formula, space group, system, method, result
tin molybdenum fluoride (Sn3MoF9), Cc, -, r2SCAN+U, 11 component of the elastic stiffness tensor in Voigt notation 39.4 GPa; 12 component of the elastic stiffness tensor in Voigt notation 11.1 GPa; 13 component of the elastic stiffness tensor in Voigt notation 14.2 GPa; 22 component of the elastic stiffness tensor in Voigt notation 24.8 GPa; 23 component of the elastic stiffness tensor in Voigt notation 1.8 GPa; 33 component of the elastic stiffness tensor in Voigt notation 24.3 GPa
Nd3Cu4Ge4, Immm, -, DFT-r2SCAN, ⟨V_Bader⟩(Nd) 19.4 Å³; ⟨V_Bader⟩(Cu) 15.0 Å³; ⟨V_Bader⟩(Ge) 22.0 Å³
strontium calcium ruthenium oxide (SrCaRuO4), I4mm, ruthenium-99 Mössbauer spectra, DFT-r2SCAN, Ru Mössbauer isomer shift with respect to ruthenium metal -0.25 mm/s; nuclear quadrupole coupling constant of ruthenium -0.15 mm/s; EFG tensor eigenvalue V_zz for Ru -1.99 ×10²¹ V/m²; asymmetry parameter of the electric field gradient at Ru 0.00
Ag2BrF2, Immm, -, DFT-r2SCAN, partial DOS of Ag 4d states at E_F per eV and Ag atom 0.61; partial DOS of Br 4p states at E_F per eV and Br atom 0.71; partial DOS of F 2p states at E_F per eV and F atom 0.22
Sc-Ga-Al compound Sc2Ga8Al, P4/mmm, -, DFT-r2SCAN, "absorption cross section per particle volume (C_abs/V) for a small sphere immersed in water, 400 to 700 nm 8.9 μm²/μm³; absorption cross section per particle volume (C_abs/V) for a small sphere immersed in water, 700 to 1350 nm 2.7 μm²/μm³"
Cs2SrCrCl6, I4/mmm, -, r2SCAN+U+rVV10, convex hull distance ΔE_hull 27 meV/atom; D_calc 3.39 g cm⁻³
SrPbMnBr6, P-31c, -, r2SCAN+U+rVV10, cell volume per atom 33 A^3/atom
Y-Mg-Co compound Y4Mg3Co, P4/mmm, -, DFT-r2SCAN, interband imaginary permittivity ε″ at 0.5 eV 54; interband imaginary permittivity ε″ at 0.75 eV 39; interband imaginary permittivity ε″ at 1 eV 29; interband imaginary permittivity ε″ at 1.25 eV 21; interband imaginary permittivity ε″ at 1.5 eV 19; interband imaginary permittivity ε″ at 2 eV 13
KNbPSe5, C2/m, -, r2SCAN+rVV10, electron effective mass for density of states calculations 1.6 m_0; 300 K effective density of conduction-band states N_C 5.2e+19 cm⁻³; spacing of the two lowest CBs 0.44 eV; effective mass (holes) 6.1 m_0; valence-band density-of-states effective mass 6.4 m_0; effective density of states at the valence band edge at 300 K 4e+20 cm⁻³
potassium permanganate (KMnO4), Pnma, -, DFT-r2SCAN, electron effective mass for density of states calculations 11 m_0; 300 K effective density of conduction-band states N_C 9.2e+20 cm⁻³; spacing of the two lowest CBs 0.00 eV; effective mass (holes) 5.6 m_0; valence-band density-of-states effective mass 10 m_0; effective density of states at the valence band edge at 300 K 8.5e+20 cm⁻³
Ca2InGe, Amm2, -, DFT-r2SCAN, optical reflectivity R at 450 nm 46 %; optical reflectivity R at 550 nm 44 %; optical reflectivity R at 633 nm 50 %; optical reflectivity R at 650 nm 49 %
La-Ni-Cu compound LaNi3Cu2, Cmmm, -, DFT-r2SCAN, cell volume per atom 14 A^3/atom